First-principles data

compound & symmetry & system & theory & remark & result \\
\hline
cubic RbTaF$_3$ & Pm$\bar{3}$m & - & HSE & - & lowest optical phonon at the zone centre (negative if imaginary) 71.70 cm⁻¹ \\
tetragonal SrBeSi$_2$As$_4$ & I$\bar{4}$ & - & GGA-PBEsol & doubtful: it relaxed to a cell whose proportions differ from the given one's by over 8% & lowest optical phonon at the zone centre (negative if imaginary) -54.14 cm⁻¹ \\
Cs3Ag3As2 & R-3m & on the lattice of Cs3Ag3P2 & GGA-PBEsol & - & lowest optical phonon at the zone centre (negative if imaginary) 45.65 cm⁻¹; mean electronic relative permittivity 7.808; long-wavelength refractive index (mean over directions) 2.794 \\
hcp Fe & P63/mmc & - & vdW-DF-cx & - & lowest optical phonon at the zone centre (negative if imaginary) 243.2 cm⁻¹ \\
orthorhombic Zn$_2$PN$_3$ & Cmc2$_1$ & ε$_{biax}$ = +1% in the (010) plane & r²SCAN & - & lowest optical phonon at the zone centre (negative if imaginary) 130.2 cm⁻¹; mean electronic relative permittivity 5.048; long-wavelength refractive index (mean over directions) 2.247 \\
orthorhombic Pb$_2$CdS$_3$ & Cmcm & - & PET-MAD-S 1.6 (machine-learned potential) & - & lowest optical phonon at the zone centre (negative if imaginary) -54.01 cm⁻¹ \\
monoclinic Hg$_2$Cd$_2$Se$_3$Te & Pm & - & Stillinger-Weber (force field) & - & lowest optical phonon at the zone centre (negative if imaginary) 51.21 cm⁻¹ \\
ScHfRuCu & F-43m & - & GGA-PBEsol & - & lowest optical phonon at the zone centre (negative if imaginary) 127.9 cm⁻¹; electron-phonon coupling constant λ 0.316; electrons' mean free path at 300 K 7.101 nm \\
cubic ordered Mg$_{0.75}$Cd$_{0.25}$Te & P$\bar{4}$3m & uniaxially strained by -1.5% along [111] & r²SCAN & - & lowest optical phonon at the zone centre (negative if imaginary) 45.19 cm⁻¹; mean lattice thermal conductivity at 300 K 7.261 W/(m K); lattice thermal conductivity across the c axis at 300 K 7.309 W/(m K); lattice thermal conductivity along the c axis at 300 K 7.164 W/(m K); mean lattice thermal conductivity at 300 K with a single isotope of each element 7.471 W/(m K) \\
cubic dicobalt silicide & Fm$\bar{3}$m & +2% biaxial strain parallel to (001), zero out-of-plane strain & HSE & - & lowest optical phonon at the zone centre (negative if imaginary) 260.8 cm⁻¹ \\
TiTe & I41md & - & r²SCAN & - & lowest optical phonon at the zone centre (negative if imaginary) 111.1 cm⁻¹ \\
monoclinic Y$_2$AlInO$_6$ & Cm & ε$_{biax}$ = -1% in the (100) plane & PET-MAD-S 1.6 (machine-learned potential) & - & lowest optical phonon at the zone centre (negative if imaginary) 88.28 cm⁻¹ \\
rhombohedral NaIrS$_2$ & R$\bar{3}$m & - & DFT-LDA & - & lowest optical phonon at the zone centre (negative if imaginary) 133.2 cm⁻¹ \\
tetragonal Cu$_4$S$_3$O & I$\bar{4}$2m & under an applied pressure of 5 GPa & r²SCAN & - & lowest optical phonon at the zone centre (negative if imaginary) 92.04 cm⁻¹ \\
trigonal Rh$_2$CoAl$_3$ & P$\bar{3}$m1 & - & GGA-PBEsol & - & lowest optical phonon at the zone centre (negative if imaginary) 182.8 cm⁻¹; resistivity from phonons at 300 K (in the basal plane) 4.479 μΩ cm; resistivity from phonons at 300 K (along c) 4.413 μΩ cm; electron-phonon coupling constant λ 0.096; electrons' mean free path at 300 K 53.17 nm \\
tetragonal LaMg$_2$Ag$_4$ & I4/mmm & - & GGA-PBEsol & - & lowest optical phonon at the zone centre (negative if imaginary) 72.82 cm⁻¹; resistivity from phonons at 300 K (in the basal plane) 18.93 μΩ cm; resistivity from phonons at 300 K (along c) 16.20 μΩ cm; electron-phonon coupling constant λ 0.399; electrons' mean free path at 300 K 7.831 nm \\